DFT results

[DFT (PBEsol)] clean, 2×1-reconstructed (001) face of silicon, band of the Ge-B stretch of BH2 bonded to two Ge (mixed with the skeletal bend at GeH bonded to B, Ge and two Si; the higher in wavenumber of 2 such; one mode per cell) at the reacting site after the step BH3(g) → BH2* + H* (at the two atoms of one dimer (bare Ge and bare Ge)), 2.4 nm² supercell (remark: not checked against measurements; the product may have lower forms; rough, from few k-points): infrared intensity (per cell, summed over both in-plane directions) = 30 km/mol
[DFT (PBEsol)] α-cristobalite SiO₂(101) surface with 4.9 single silanol groups per nm², band of the symmetric C-H stretch of CH3 bonded to N (4 modes per cell) at the reacting site before the step O-Hf(C5H5)(NMe2)2* → O-HfH(C5H5)(NMe2)* + MeN=CH2 (earlier: HfCp(NMe2)3 binds at O-H and loses NMe2 as HNMe2), 1.6 nm² supercell (remark: not checked against measurements; rough, from few k-points): infrared intensity (per cell, summed over both in-plane directions) = 210 km/mol
[DFT (PBEsol)] β-Si3N4(0001) with 6.0 NH2 and 6.0 NH per nm², band of the antisymmetric C-H stretch of CH3 bonded to N (the 3rd highest in wavenumber of 3 such; 4 modes per cell) at the reacting site after the step N-H* + HfCp(NMe2)3 → N-Hf(C5H5)(NMe2)2* + HNMe2, 1.5 nm² cell (remark: not checked against measurements; the product may have lower forms; rough, from few k-points): infrared intensity (per cell, summed over both in-plane directions) = 250 km/mol
[DFT (PBEsol)] clean Si0.75Ge0.25(001)-2×1, band of the symmetric Si-H stretch of SiH2 bonded to Si (one mode per cell) at the reacting site after the step Si2H6(g) → Si2H5* + H* (at the two atoms of one dimer (bare Si and bare Si)), 2.4 nm² supercell (remark: not checked against measurements; the product may have lower forms): infrared intensity (per cell, field normal to the surface) = 0.1 km/mol
[DFT (PBEsol)] Ge(001)-(2×1):H surface (termination intact outside the sites involved), band of the umbrella of GeH3 bonded to Ge (one mode per cell) at the reacting site before the step GeH3* → GeH* + H2(g) (at the two atoms of one dimer (Ge-GeH3 and Ge-H)), 2.6 nm² supercell (remark: not checked against measurements; rough, from few k-points): infrared intensity (per cell, summed over both in-plane directions) = 140 km/mol
[DFT (PBEsol)] amorphous HfO2 with 6.7 OH per nm², band of the torsion of OH bonded to Hf (mixed with the bend of OH bonded to two Hf; the higher in wavenumber of 2 such; one mode per cell), 1.2 nm² cell (remark: not checked against measurements; one small patch, and a learned potential made the glass): infrared intensity (per cell, field normal to the surface) = 11 km/mol
[DFT (PBEsol)] OH-terminated α-Al₂O₃(0001) with 15.3 bridging OH nm⁻², band of the bend of OH bonded to two Al (the 3rd highest in wavenumber of 3 such; one mode per cell) at the reacting site after the step O-H* + MoF6 → O-MoF5* + HF, 1.4 nm² supercell (remark: not checked against measurements; the product may have lower forms; rough, from few k-points): infrared intensity (per cell, summed over both in-plane directions) = 43 km/mol
[r2SCAN+rVV10] AlN(10-10), with one NH2 on each top Al and one H on each top N, band of the N-H stretch of weakly hydrogen-bonded NH bonded to three Al (one mode per cell) at the reacting site before the step N-H* + Hf(NEtMe)4 → N-Hf(NEtMe)3* + HNEtMe, 0.9 nm² cell (remark: not checked against measurements): infrared intensity (per cell, field normal to the surface) = 16 km/mol